Calculations on a neutral N vacancy in Mn5FeCr6N12 (P4/mmm) with r²SCAN yield a M_tot(with vacancy) − M_tot(pristine) of 0.82 μ_B.

Calculations on a (001) slab of TlCu3O4 (thallium copper oxide) (P4/mmm, #123) with r2SCAN+U+rVV10 yield a valence band maximum below the vacuum level of 4.78 eV.

Calculations on LaNiRhGa2 intermetallic (P4/nmm, #129) with r²SCAN yield a net spin moment of 0.00 μ_B/atom.

Calculations on Ba2Hf3O8 (barium hafnium oxide) (C2/m, #12) with r²SCAN yield an E_form of -3.58 eV per atom.

Calculations on bismuth orthoborate (R-3c, #167) with HSE06 with spin-orbit coupling yield a calculated E_gap of 2.98 eV.

Calculations on Co4Zr3Ge2Si2 (Immm, #71) with r²SCAN yield a bulk modulus B_0 of 162 GPa.

With r²SCAN, we obtain for KPaHf2N4 (potassium protactinium hafnium nitride) (R3m, #160) a net spin moment of 0.00 μ_B/atom.

With r2SCAN, harmonic, we obtain for BaLaPd6 intermetallic (P4/mmm, #123) a minimum optical phonon frequency at q = 0 (r2SCAN, imaginary given as negative) of 46 1/cm, an ω_max(Γ) (r2SCAN, no LO-TO splitting) of 154 1/cm, an ω_min at cell-doubling q-points (r2SCAN, negative if imaginary) of 31 1/cm, a largest imaginary phonon frequency (r2SCAN, given as negative, 0 if none) of 0 1/cm, a maximum phonon frequency (r2SCAN) of 158 1/cm and a r2SCAN phonon frequency averaged over all modes of 95 1/cm.

With r²SCAN, we obtain for Pt4Cu (P-3m1) an E_form of -0.05 eV per atom.

With r2SCAN+U ΔSCF, scaled to measurement, we obtain for Lu2Sr3Si3O12 (Ia-3d, #230) an estimated energy of the first Ce³⁺ 4f–5d absorption band of 2.38 eV.

Calculations on Li2SiTeS2 (Cmc21, #36) with r²SCAN yield a mass per unit volume of 2.84 g/cc, a signed distance to the hull of all other phases (positive above) of 22 meV atom⁻¹ and an atomisation energy per atom of 3.67 eV per atom.

Measurements on FeB (Pnma) find a density of 6.75 g/cm³. Calculations on FeB (I41/amd) with r²SCAN yield a mass per unit volume of 6.78 g/cc, a signed distance to the hull of all other phases (positive above) of 8 meV atom⁻¹, an atomisation energy per atom of 5.69 eV per atom and an electronic DOS g(E_F) of 0.42 per eV per atom.

With r²SCAN, we obtain for V3Ga2N (vanadium gallium nitride) (P4132, #213) a net spin moment of 0.00 μ_B/atom.

With r²SCAN, we obtain for Rb2LiGdH6 (rubidium lithium gadolinium hydride) (Fm-3m, #225) a bulk modulus B_0 of 20 GPa.

With r²SCAN, we obtain for a (001) slab of MgHf2TaN4 (magnesium hafnium tantalum nitride) (P4/mmm, #123) a surface energy of 1.52 J/m².

Calculations on NaLi5Ni6Sn6 intermetallic (P21/m, #11) with r²SCAN yield an atomic volume of 16.1 Å3/atom.

With GGA-PBEsol, we obtain for Al5GeP4 (I-4) a mass per unit volume of 2.61 g/cc, a signed distance to the hull of all other phases (positive above) of 119 meV atom⁻¹ and an electronic DOS g(E_F) of 0.51 per eV per atom.

Calculations on CdIn2GeN4 (I-42m) with r2SCAN+rVV10 yield a bulk modulus B_0 of 154 GPa.

With learned potential, on a structure that it relaxed and DFT didn't, we obtain for a (301) slab of WP3 (tungsten phosphide) (Pnma, #62) (slab: large) an E_ads of CO (MLIP energy and geometry, no DFT relaxation) of -1.68 eV.

With r²SCAN, we obtain for Mn3FeCo4Sb2 (manganese iron cobalt antimonide) (R-3m, #166) a G of 99 GPa and an E of 249 GPa.

Calculations on ScSe3 (Cmcm) with rev-vdW-DF2 yield an atomic volume of 21.1 Å3/atom.

Calculations on La2IrO6 (lanthanum iridium oxide) (P21/c, #14) with r²SCAN yield a mass per unit volume of 7.12 g/cc, a signed distance to the hull of all other phases (positive above) of -31 meV atom⁻¹ and an atomisation energy per atom of 6.03 eV per atom.

With r²SCAN, we obtain for Na2Mo3S4 (sodium molybdenum sulfide) (P-1, #2) a mass per unit volume of 4.64 g/cc, a signed distance to the hull of all other phases (positive above) of -15 meV atom⁻¹ and an atomisation energy per atom of 4.45 eV per atom.

With HSE, we obtain for scandium borate (C2/c, #15) a calculated E_gap of 6.24 eV.